DFT results

RPBE run on S diffusion along the Σ13 (320)[001] symmetric tilt grain boundary in fcc Cu (remark: the same calculation in r2SCAN missed its lab check) finished: segregation energy relative to the most stable site in bulk Cu (negative = favourable) = -0.74 eV